Calculations on a Cl atom (bonded to Al, and to 2 Mo of the surface) of intact adsorbed AlCl3 on clean (110) surface of molybdenum (coverage 0.89 × 10¹⁴ cm⁻²) with r²SCAN ΔSCF on r²SCAN+rVV10 geometries (remark: its lab check passed, but had no case like this; at best metastable, as a reacted form is lower) yield a Cl 2p3/2 binding energy (referenced to the Fermi level, calibrated to one measured line) of 199.32 eV. With r²SCAN+rVV10, we obtain for SiF4 adsorbate on θ-TaN(0001) with 100% NH occupancy of the next N layer sites (1.12 intact molecules per nm²) (remark: an idealized termination) a net QTAIM charge of the adsorbate of -0.03 e and a change in surface work function due to the adsorbate of 0.05 eV.